[SevenNet-l3i5 (machine-learned potential)] monoclinic Fe₂Ni₃Co (P2/m): lowest zone-centre optic mode frequency (negative when imaginary) = 89.34 cm-1
[HSE06] LaCo2B2 (I4/mmm), -2% biaxial strain in the (001) plane: lowest zone-centre optic mode frequency (negative when imaginary) = 124.0 cm-1